r2SCAN meta-GGA gives NiPd₃ [No. 58] a calculated band-gap energy of 0.00 eV.
HSE06 hybrid DFT predicts that β-selenious anhydride has a calculated band-gap energy of 5.20 eV.
HSE06 hybrid DFT predicts that Cl₆CsLaTl₂ [No. 146] has a calculated band-gap energy of 5.13 eV.
HSE06 hybrid DFT gives MgNi₃Si₂ [No. 194] a calculated band-gap energy of 0.00 eV.
HSE06 hybrid DFT predicts that LaO₃Rb₃ [No. 74] has a calculated band-gap energy of 2.51 eV.
HSE06 hybrid DFT gives MgRb₂Se₂ [No. 72] a calculated band-gap energy of 3.24 eV.
HSE06 hybrid DFT gives NaGa3O2F6 [P-3m1] a calculated band-gap energy of 6.27 eV.
r2SCAN+U gives CoK₂O₄Si [No. 29] a calculated band-gap energy of 3.60 eV.
HSE06 hybrid DFT gives SrIn2CrF8 [P-1] a calculated band-gap energy of 3.14 eV.
r2SCAN meta-GGA predicts that Cu₃ScTe₃ [No. 148] has a calculated band-gap energy of 0.61 eV.
HSE06 hybrid DFT gives C₂₂H₁₈N₄O₄ [No. 2] a calculated band-gap energy of 2.33 eV.
HSE06 hybrid DFT gives AuCaO₂ [No. 12] a calculated band-gap energy of 2.27 eV.